First-principles data

* O vacancy near the SiO2/4H-SiC(11-20) interface, d = 2.2 Å from interface 2 into a-SiO2, local coordination 2 × Si: HISS (remark: one site in one model; one charge is only metastable; the same calculation in HSE06 missed its lab check) ε(+1/0) − E_VBM, 4H-SiC -1.15 eV